| Crystal | System | Theory | Remark | Result |
|---|---|---|---|---|
| yttrium- and titanium-doped Pca2_1 Hf0.5Zr0.5O2 with the two dopants on 12.5% and 6.25% of the cation sites respectively and 3.12% of the O sites vacant for charge compensation | σ = 0, single SQS configuration, Hf13Zr13Y4Ti2O62 | DFT (LDA) | not checked against measurements | unit-cell parameter a 5.155 Å; b 5.043 Å; c 5.047 Å |
| dissociation of adsorbed Si2H6 into 2 adsorbed SiH3 on Mo(110) at a Br precoverage of 3.6 nm⁻² | 1.12 nm² surface supercell | harmonic transition-state theory on rev-vdW-DF2 | this method missed its lab check on clean surfaces' barriers; an adsorbed state may be short-lived; only an estimate, as no saddle converged; further bonds break past the saddle | log10 of the reverse rate constant in s⁻¹ at 300 °C, per site at unit coverages -6.8 |